Calculated properties

crystal, space group, method, mass density [g cm⁻³]
C₂₀H₂₈MnNa₂O₂₆, C2/m, r²SCAN+U+rVV10, 1.82